Simulation summary

optB88-vdW//rev-vdW-DF2 run on N-terminated (10-11) surface of ε-phase TaN with a layer of adsorbed C atoms, slab area 1.12 × 10⁻¹⁴ cm² per cell (remark: not checked against measurements; the surface itself rearranges) finished: mean energy of formation per adsorbate from CH4(g) and H2(g) at 8.9 per nm² = 2.79 eV, mean energy of formation per adsorbate from CH4(g) and H2(g) at 9.8 per nm² = 2.83 eV, mean energy of formation per adsorbate from CH4(g) and H2(g) at 10.7 per nm² = 2.90 eV, mean energy of formation per adsorbate from CH4(g) and H2(g) at 11.6 per nm² = 3.05 eV
optB88-vdW//rev-vdW-DF2 run on molybdenum (110) surface with adsorbed N(CH3)2, slab area 1.12 × 10⁻¹⁴ cm² per cell finished: E_f/adsorbate (mean) at 0.9 per nm², gas references CH4, NH3 and H2 = 0.49 eV, E_f/adsorbate (mean) at 1.8 per nm², gas references CH4, NH3 and H2 = 0.49 eV, E_f/adsorbate (mean) at 2.7 per nm², gas references CH4, NH3 and H2 = 0.50 eV, E_f/adsorbate (mean) at 3.6 per nm², gas references CH4, NH3 and H2 = 0.50 eV, E_f/adsorbate (mean) at 4.5 per nm², gas references CH4, NH3 and H2 = 0.71 eV, E_f/adsorbate (mean) at 5.3 per nm², gas references CH4, NH3 and H2 = 0.83 eV
r2SCAN+rVV10//rev-vdW-DF2 run on adsorbed layer of oxygen atoms on the Si termination of C49-TiSi2(021) (lattice constants a < c < b), slab area 1.36 × 10⁻¹⁴ cm² per cell (remark: not checked against measurements; the surface itself rearranges; may be far too high, as forms that rebuild the surface were set aside) finished: average formation energy per adsorbate with respect to O2 gas, 14.7 adsorbates/nm² = -3.86 eV, average formation energy per adsorbate with respect to O2 gas, 16.9 adsorbates/nm² = -3.87 eV
r2SCAN+rVV10//rev-vdW-DF2 run on CH3C overlayer on CoSi(100) with both Co and Si exposed, slab area 1.17 × 10⁻¹⁴ cm² per cell (remark: not checked against measurements; the slab's lower magnetic state isn't used) finished: mean energy of formation per adsorbate from CH4(g) and H2(g) at 0.9 per nm² = 1.88 eV, mean energy of formation per adsorbate from CH4(g) and H2(g) at 5.1 per nm² = 1.99 eV, mean energy of formation per adsorbate from CH4(g) and H2(g) at 6.0 per nm² = 2.22 eV, mean energy of formation per adsorbate from CH4(g) and H2(g) at 6.8 per nm² = 2.33 eV, mean energy of formation per adsorbate from CH4(g) and H2(g) at 7.7 per nm² = 2.42 eV
optB88-vdW//rev-vdW-DF2 run on layer of N adatoms on the Al-terminated (100) surface of NiAl, slab area 1.0 × 10⁻¹⁴ cm² per cell (remark: not checked against measurements; the surface itself rearranges) finished: average formation energy per adsorbate with respect to N2 gas, 12.1 adsorbates/nm² = -1.63 eV, average formation energy per adsorbate with respect to N2 gas, 13.1 adsorbates/nm² = -1.49 eV
optB88-vdW//rev-vdW-DF2 run on rhodium (211) surface with adsorbed CHC, slab area 1.07 × 10⁻¹⁴ cm² per cell (remark: the surface itself rearranges) finished: mean energy of formation per adsorbate from CH4(g) and H2(g) at 8.4 per nm² = 2.55 eV, mean energy of formation per adsorbate from CH4(g) and H2(g) at 9.4 per nm² = 2.67 eV, mean energy of formation per adsorbate from CH4(g) and H2(g) at 11.2 per nm² = 3.03 eV
rev-vdW-DF2 run on atomic carbon overlayer on the Mo/Si-terminated tetragonal MoSi2(110) surface, slab area 1.25 × 10⁻¹⁴ cm² per cell (remark: not checked against measurements; the surface itself rearranges; lies above a mixture of thinner and denser layers in rev-vdW-DF2; may be far too high, as forms that rebuild the surface were set aside) finished: mean energy of formation per adsorbate from CH4(g) and H2(g) at 8.0 per nm² = 2.49 eV
r2SCAN+rVV10//rev-vdW-DF2 run on C5H5 adsorbate layer on the ruthenium (10-15) surface, slab area 1.35 × 10⁻¹⁴ cm² per cell (remark: not checked against measurements; lies above a mixture of thinner and denser layers in rev-vdW-DF2) finished: mean energy of formation per adsorbate from CH4(g) and H2(g) at 3.7 per nm² = 4.65 eV
RPBE//rev-vdW-DF2 run on adlayer of Cp on Si-terminated HfSi(210) (axes b < c < a), slab area 2.14 × 10⁻¹⁴ cm² per cell (remark: not checked against measurements; a forced packing, past saturation) finished: mean energy of formation per adsorbate from CH4(g) and H2(g) at 4.7 per nm² = 7.36 eV
r2SCAN+rVV10//rev-vdW-DF2 run on Ni-terminated (100) surface of δ-phase Ni2Si with adsorbed N atoms (lattice axes b < a < c), slab area 1.05 × 10⁻¹⁴ cm² per cell (remark: not checked against measurements; the surface itself rearranges) finished: average formation energy per adsorbate with respect to N2 gas, 5.7 adsorbates/nm² = 0.23 eV
optB88-vdW//rev-vdW-DF2 run on Al/Rh-terminated RhAl(110) with an adlayer of F atoms, slab area 1.01 × 10⁻¹⁴ cm² per cell (remark: not checked against measurements; the surface itself rearranges; may be far too high, as forms that rebuild the surface were set aside) finished: average formation energy per adsorbate with respect to F2 gas, 11.9 adsorbates/nm² = -3.66 eV
optB88-vdW//rev-vdW-DF2 run on an adlayer of TiCp on Al-terminated Al3Ti(110), 1.87 nm² cell (remark: not checked against measurements; at best metastable in rev-vdW-DF2; a forced packing, past saturation) finished: average formation energy per adsorbate at a coverage of 4.8 nm⁻², relative to bulk Ti and gas-phase CH4 and H2 = 4.99 eV
RPBE//rev-vdW-DF2 run on adsorbed layer of CN on Si-terminated NiSi2(111), slab area 1.15 × 10⁻¹⁴ cm² per cell (remark: not checked against measurements; the surface itself rearranges; may be far too high, as forms that rebuild the surface were set aside) finished: E_f/adsorbate (mean) at 15.6 per nm², gas references CH4, NH3 and H2 = 3.58 eV
r2SCAN+rVV10//rev-vdW-DF2 run on Ni/Si-terminated NiSi(111) with an adlayer of H atoms, slab area 1.16 × 10⁻¹⁴ cm² per cell (remark: not checked against measurements) finished: average formation energy per adsorbate with respect to H2 gas, 18.1 adsorbates/nm² = -0.12 eV
rev-vdW-DF2 run on an adlayer of CH3O on Si-terminated MnP-type RhSi(011) (axes b < a < c), 1.58 nm² cell (remark: not checked against measurements) finished: E_f/adsorbate (mean) at 0.6 per nm², gas references CH4, H2O and H2 = -0.18 eV, E_f/adsorbate (mean) at 2.5 per nm², gas references CH4, H2O and H2 = -0.17 eV, E_f/adsorbate (mean) at 5.1 per nm², gas references CH4, H2O and H2 = -0.17 eV
RPBE//rev-vdW-DF2 run on an adlayer of atomic N on Ni(111), 0.85 nm² cell (remark: not checked against measurements; the surface itself rearranges; at best metastable in rev-vdW-DF2) finished: average formation energy per adsorbate with respect to N2 gas, 14.2 adsorbates/nm² = 0.89 eV
RPBE//rev-vdW-DF2 run on N(CH3)2 adsorbed on Al-terminated γ-TiAl(110), slab area 1.37 × 10⁻¹⁴ cm² per cell (remark: not checked against measurements; the surface itself rearranges; at best metastable in rev-vdW-DF2; may be far too high, as forms that rebuild the surface were set aside) finished: E_f/adsorbate (mean) at 7.3 per nm², gas references CH4, NH3 and H2 = 3.54 eV
optB88-vdW//rev-vdW-DF2 run on an adlayer of NbCp on Si-terminated NbSi2(10-12), 1.53 nm² cell (remark: not checked against measurements; the program warned about an electronic state) finished: average formation energy per adsorbate at a coverage of 5.2 nm⁻², relative to bulk Nb and gas-phase CH4 and H2 = 5.53 eV
RPBE//rev-vdW-DF2 run on Co/Si-terminated CoSi2(110) with an adlayer of H atoms, slab area 1.21 × 10⁻¹⁴ cm² per cell (remark: not checked against measurements; lies above a mixture of thinner and denser layers in rev-vdW-DF2) finished: average formation energy per adsorbate with respect to H2 gas, 2.5 adsorbates/nm² = -0.16 eV
RPBE//rev-vdW-DF2 run on an adlayer of Cp on Ir(111), 1.61 nm² cell (remark: not checked against measurements) finished: mean energy of formation per adsorbate from CH4(g) and H2(g) at 0.6 per nm² = 5.57 eV, mean energy of formation per adsorbate from CH4(g) and H2(g) at 1.2 per nm² = 5.68 eV, mean energy of formation per adsorbate from CH4(g) and H2(g) at 1.9 per nm² = 5.78 eV, mean energy of formation per adsorbate from CH4(g) and H2(g) at 2.5 per nm² = 5.92 eV, mean energy of formation per adsorbate from CH4(g) and H2(g) at 3.1 per nm² = 6.48 eV, mean energy of formation per adsorbate from CH4(g) and H2(g) at 3.7 per nm² = 6.80 eV
rev-vdW-DF2 run on an adlayer of atomic F on Si-terminated PtSi(011) (axes b < a < c), 1.58 nm² cell (remark: not checked against measurements; lies above a mixture of thinner and denser layers in rev-vdW-DF2; may be far too high, as forms that rebuild the surface were set aside) finished: average formation energy per adsorbate with respect to F2 gas, 5.7 adsorbates/nm² = -4.37 eV
optB88-vdW//rev-vdW-DF2 run on an adlayer of TiCp on Si-terminated TiSi(210) (axes b < c < a), 0.97 nm² cell (remark: not checked against measurements; the program warned about an electronic state) finished: average formation energy per adsorbate at a coverage of 3.1 nm⁻², relative to bulk Ti and gas-phase CH4 and H2 = 4.13 eV
rev-vdW-DF2 run on copper (111) surface with adsorbed CH3O, slab area 0.9 × 10⁻¹⁴ cm² per cell finished: E_f/adsorbate (mean) at 1.1 per nm², gas references CH4, H2O and H2 = 0.90 eV, E_f/adsorbate (mean) at 3.3 per nm², gas references CH4, H2O and H2 = 0.94 eV, E_f/adsorbate (mean) at 4.4 per nm², gas references CH4, H2O and H2 = 0.96 eV, E_f/adsorbate (mean) at 5.5 per nm², gas references CH4, H2O and H2 = 0.99 eV, E_f/adsorbate (mean) at 6.7 per nm², gas references CH4, H2O and H2 = 1.02 eV, E_f/adsorbate (mean) at 7.8 per nm², gas references CH4, H2O and H2 = 1.06 eV
rev-vdW-DF2 run on adlayer of NH on Si-terminated IrSi(011) (axes b < a < c), slab area 1.57 × 10⁻¹⁴ cm² per cell (remark: not checked against measurements; lies above a mixture of thinner and denser layers in rev-vdW-DF2) finished: mean energy of formation per adsorbate from NH3(g) and H2(g) at 2.5 per nm² = 0.42 eV, mean energy of formation per adsorbate from NH3(g) and H2(g) at 5.1 per nm² = 0.36 eV, mean energy of formation per adsorbate from NH3(g) and H2(g) at 7.6 per nm² = 0.31 eV
optB88-vdW//rev-vdW-DF2 run on an adlayer of atomic B on Co(0001), 0.85 nm² cell (remark: not checked against measurements; the surface itself rearranges) finished: mean energy of formation per adsorbate from BH3(g) and H2(g) at 23.5 per nm² = -0.97 eV
rev-vdW-DF2 run on an adlayer of atomic I on Si-terminated Mo3Si(110), 1.35 nm² cell (remark: not checked against measurements; lies above a mixture of thinner and denser layers in rev-vdW-DF2) finished: average formation energy per adsorbate with respect to I2 gas, 2.2 adsorbates/nm² = -1.46 eV, average formation energy per adsorbate with respect to I2 gas, 3.0 adsorbates/nm² = -1.47 eV, average formation energy per adsorbate with respect to I2 gas, 3.7 adsorbates/nm² = -1.48 eV
RPBE//rev-vdW-DF2 run on an adlayer of CH3CH(CH2)CH3 on Al-terminated θ-CuAl2(001), 1.46 nm² cell (remark: not checked against measurements; lies above a mixture of thinner and denser layers in rev-vdW-DF2) finished: mean energy of formation per adsorbate from CH4(g) and H2(g) at 2.1 per nm² = 3.05 eV
RPBE//rev-vdW-DF2 run on layer of F adatoms on the Si-terminated (10-12) surface of TaSi2, slab area 1.53 × 10⁻¹⁴ cm² per cell (remark: not checked against measurements) finished: average formation energy per adsorbate with respect to F2 gas, 0.7 adsorbates/nm² = -3.72 eV, average formation energy per adsorbate with respect to F2 gas, 2.0 adsorbates/nm² = -3.64 eV, average formation energy per adsorbate with respect to F2 gas, 5.9 adsorbates/nm² = -3.66 eV
rev-vdW-DF2 run on Cp-covered Al/Sc-terminated Al3Sc(111), slab area 1.16 × 10⁻¹⁴ cm² per cell (remark: not checked against measurements) finished: mean energy of formation per adsorbate from CH4(g) and H2(g) at 0.9 per nm² = 4.34 eV, mean energy of formation per adsorbate from CH4(g) and H2(g) at 1.7 per nm² = 4.43 eV, mean energy of formation per adsorbate from CH4(g) and H2(g) at 2.6 per nm² = 4.52 eV
rev-vdW-DF2 run on an adlayer of (CH3)3CN on W(110), 1.78 nm² cell (remark: not checked against measurements) finished: E_f/adsorbate (mean) at 0.6 per nm², gas references CH4, NH3 and H2 = 0.56 eV, E_f/adsorbate (mean) at 1.1 per nm², gas references CH4, NH3 and H2 = 0.52 eV, E_f/adsorbate (mean) at 1.7 per nm², gas references CH4, NH3 and H2 = 0.51 eV, E_f/adsorbate (mean) at 2.2 per nm², gas references CH4, NH3 and H2 = 0.49 eV, E_f/adsorbate (mean) at 2.8 per nm², gas references CH4, NH3 and H2 = 0.65 eV, E_f/adsorbate (mean) at 3.4 per nm², gas references CH4, NH3 and H2 = 0.85 eV
RPBE//rev-vdW-DF2 run on (112) facet of tetragonal WSi2, Si-terminated, with adsorbed CH3O, slab area 1.24 × 10⁻¹⁴ cm² per cell (remark: not checked against measurements; the surface itself rearranges; at best metastable in rev-vdW-DF2; may be far too high, as forms that rebuild the surface were set aside) finished: E_f/adsorbate (mean) at 12.9 per nm², gas references CH4, H2O and H2 = 1.91 eV